Within r2SCAN molecular dynamics, a recoiling S atom in MoS2 (2H polytype, bonded to 3 Mo, 150-atom cell at 0 K, at r2SCAN+rVV10's lattice, kicked along [0.8 -1 0.2 -0.14], 60° from pointing at a bonded neighbour, on a line that passes 1.4 Å from the S atom 2.8 Å ahead, one trajectory after a recoil of 13.1 eV) is found to have a PE at 442.99 fs, referenced to the perfect lattice of 8.43 eV.